DFT results

Task: estimate the DFT-r2SCAN result for Al_Ge (4-fold site) in CeIrGe₃ in I4mm, No. 107 (1 in 15) (remark: doubtful).
Answer: substitutional energy -0.44 eV

Task: estimate the AM05 result for Ni_Ru in pyrite-type ruthenium(IV) oxide (1 in 16) (remark: doubtful: it includes the strain energy of another functional's geometry).
Answer: substitutional energy 0.94 eV

Q: What does DFT-PBEsol give for Sr_Ba (site 2 of 2) in Ba₃Fe₂AlO₉ in P-3m1, No. 164 (1 in 9) (remark: doubtful: the cells may differ in a second way, such as a distortion that only some of them made, so their differences needn't come from the stated change)?
A: The substitutional energy is -0.36 eV.

Task: estimate the r2SCAN+rVV10 result for Ni substituting for Cr in AgCrTiS4 in P2/m (1 in 4).
Answer: substitutional energy 1.99 eV

Task: estimate the TM result for Zr_Mo in MoP₂ (molybdenum diphosphide) in Cmc2₁, No. 36 (1 in 12) (remark: doubtful: it includes the strain energy of another functional's geometry).
Answer: substitutional energy -0.27 eV

Task: estimate the DFT-HSE06 result for Si substituting for Ge in CdSnGeO4 in Pmc21 (1 in 4) (remark: doubtful: it includes the strain energy of another functional's geometry).
Answer: substitutional energy -1.10 eV

Q: What does DFT-PBEsol give for Li_Cu in Rh₃CuAl₄ in Pmmm, No. 47 (1 in 4)?
A: The substitutional energy is -0.04 eV.

Q: What does DFT-HSE06 give for S_O in La₂BiO₂ in I4/mmm, No. 139 (1 in 10)?
A: The substitutional energy is 4.04 eV.

Q: What does DFT-PBEsol give for P_S (site 2 of 2) in Y₈C₃NS₄ in R-3m, No. 166 (1 in 8)?
A: The substitutional energy is 1.79 eV.

Q: What does r2SCAN+SOC give for Ti_Sc (next to 12 Al, 3 La and 1 Sc) in LaSc₃Al₈ in Cm, No. 8 (1 in 9)?
A: The substitutional energy is 0.89 eV.

Task: estimate the r2SCAN+SOC result for Al_Si (10-fold site) in Ta₅Si₃ (pentatantalum trisilicide) in Fmmm, No. 69 (1 in 12) (remark: doubtful: it includes the strain energy of another functional's geometry).
Answer: substitutional energy 0.55 eV

Q: What does DFT-r2SCAN give for Cd_In (site 2 of 3) in In₃Ga₂Al₃P₈ in Cm, No. 8 (1 in 6)?
A: The substitutional energy is 1.16 eV.

Q: What does DFT-HSE06 give for Cu_Zn (8-fold site) in BaMg₆Zn₄ in P-6m2, No. 187 (1 in 12)?
A: The substitutional energy is 0.23 eV.

Task: estimate the DFT-r2SCAN result for Mn_V in L12 VPt₃ (1 in 8).
Answer: substitutional energy -0.29 eV

Q: What does rVV10 give for Sb_Se in CrSeI in P2₁/m, No. 11 (1 in 8)?
A: The substitutional energy is 1.84 eV.

Q: What does N12 give for As_Se (next to 2 Pb and 3 Sn) in PbSnSSe in Cm, No. 8 (1 in 6) (remark: doubtful: it includes the strain energy of another functional's geometry)?
A: The substitutional energy is 1.51 eV.

Q: What does DFT-PBEsol give for Si_B in AlB₃N₄ in P-43m, No. 215 (1 in 12)?
A: The substitutional energy is 2.37 eV.

Q: What does optB88-vdW give for Pt_Pd (site 1 of 3) in Pd₃Ni₅Ge₄ in Pm, No. 6 (1 in 6) (remark: doubtful: it includes the strain energy of another functional's geometry)?
A: The substitutional energy is 0.11 eV.

Task: estimate the DFT-HSE06 result for Bi_Sn (next to 4 Ge) in Si₃Ge₂Sn in Cm, No. 8 (1 in 6) (remark: doubtful: it includes the strain energy of another functional's geometry).
Answer: substitutional energy 1.24 eV

Q: What does DFT-HSE06 give for O_C in Zr₃CN₂ in P-6m2, No. 187 (1 in 6)?
A: The substitutional energy is -4.40 eV.

Q: What does DFT-r2SCAN give for Pd_Ni in Ni₂GaSi in P4/mmm, No. 123 (1 in 16)?
A: The substitutional energy is 0.32 eV.

Q: What does DFT-HSE06 give for S substituting for O (site 4 of 5) in ScAlTiO5 in Cmc21 (1 in 30)?
A: The substitutional energy is 3.77 eV.

Q: What does MS-B86bl give for In_Cu in auricupride (AuCu₃) (1 in 24) (remark: doubtful: it includes the strain energy of another functional's geometry)?
A: The substitutional energy is 0.21 eV.

Task: estimate the r2SCAN+SOC result for Hg_In (next to 3 In and 6 La) in La₃Co₂In₄ in P3, No. 143 (1 in 12).
Answer: substitutional energy -0.32 eV